Simulation summary

According to r2SCAN+rVV10, a slab model of the tetragonal ZrO2 (110) surface (P42/nmc, free-standing, 8 cation layers) (indexed using lattice constants 3.6 × 3.6 × 5.2 Å, uncoated, variable-cell relaxation in plane, as-cut area basis) (remark: not checked against measurements) has a surface energy γ (mean of both faces) of 1.94 J/m², an excess energy over the monoclinic bulk crystal (space group P21/c) of 460.6 meV per cation, an energy of the parent bulk crystal relative to the bulk monoclinic (P21/c) phase of 60.9 meV per cation and a magnitude of the vacuum potential step across the slab of 0.01 eV.

According to HSE06 on r2SCAN+rVV10 geometries, a polar o-phase (Pca21) Hf0.5Zr0.5O2 (011) film with 8 layers of metal ions and vacuum on both sides (polar axis c, Hf and Zr in alternate planes, in-plane lattice relaxed, with areas as cut, with 1 × (OH⁻ added on the positive face and H⁺ added on the negative face) per 37 Å² cell) (remark: not checked against measurements) has a surface energy γ (mean of both faces, relative to the crystal and free H2O at 0 K) of 1.05 J/m², an E_rel w.r.t. monoclinic P21/c bulk and H2O(g) at 0 K of 373.0 meV per cation and an energy of the parent bulk crystal relative to the bulk monoclinic (P21/c) phase of 66.5 meV per cation.

At the HSE06 on r2SCAN+rVV10 geometries level, an unsupported (100) nanosheet comprising 6 cationic layers of orthorhombic Pbcn-HfO2 (HF adsorbed on both surfaces at 1 per 30 Å² each, indexed to lattice parameters 4.9, 5.7 and 5.2 Å) (remark: not checked against measurements) shows a surface energy γ (mean of both faces, relative to the crystal and free HF at 0 K) of 0.60 J/m², an E_rel w.r.t. monoclinic P21/c bulk and HF(g) at 0 K of 250.5 meV per cation, an energy of the parent bulk crystal relative to the bulk monoclinic (P21/c) phase of 65.5 meV per cation and an adsorption energy per HF relative to the bare film (negative if favorable) of -2.488 eV.

At the r2SCAN+rVV10 on rescaled PBEsol geometries level, a Mo(211) slab (No. 229) (without surface reconstruction) (remark: not checked against measurements) shows a surface energy γ of 3.49 J/m². In the lab, Mo (bcc, Im-3m) shows a mean surface energy of 2.2 J/m².

According to r2SCAN on r2SCAN+rVV10 geometries, a freestanding (001)-oriented rutile TiO2 (P42/mnm) film 10 cation layers thick (2×2 cell, with 2 × (O replaced by 2 F) on each face per 84 Å² cell) (remark: not checked against measurements) has a surface energy γ (mean of both faces, relative to the crystal and free HF and H2O at 0 K) of 0.56 J/m², a substitution energy per O replaced with 2 F, relative to the clean slab, with HF as reactant and H2O as by-product (negative if exothermic) of -2.280 eV and a magnitude of the vacuum potential step across the slab of 0.01 eV.